Computed values

## rutile phase of TiO2, (110) film at -2% biaxial strain, space group Imma, the ideal rutile cell's axes a ≤ b
PBEsol on r²SCAN+rVV10 geometries results
remark: not checked against measurements
site-averaged aa component of the Ti Born effective charge tensor: 6.08 e
mean Born effective charge Z*_bb of Ti: 6.08 e
mean titanium Born dynamical charge along c: 7.45 e
site-averaged aa component of the O Born effective charge tensor: -3.04 e
mean Born effective charge Z*_bb of O: -3.04 e
mean oxygen Born dynamical charge along c: -3.73 e